First-principles data

With PET-OMat-S (machine-learned potential), we obtain for monoclinic MnFeP2 (space group Cc, no. 9) a compression modulus of 173 GPa. Calculations on rhombohedral PdCoOS (space group R3m, no. 160) with SevenNet-l3i5 (machine-learned potential) yield a compression modulus of 142 GPa. With MACE-MPA-0+D3(BJ) (machine-learned potential), we obtain for trigonal Cd4Zn2SeS5 (space group P3m1, no. 156) a compression modulus of 58 GPa. Calculations on tetragonal BaSnO2Se (space group P4/mmm, no. 123) with MACE-MPA-0 (machine-learned potential) yield a compression modulus of 75 GPa.